First-principles data

Ag3RuLa4 (space group Pmm2, #25) by PBEsol (remark: without LO-TO splitting) => highest-frequency Γ mode without LO–TO splitting 144 1/cm
PdBaO3 (space group P6_3mc, #186) by MACE-MPA-0 (machine-learned potential) (remark: without LO-TO splitting) => highest-frequency Γ mode without LO–TO splitting 553 1/cm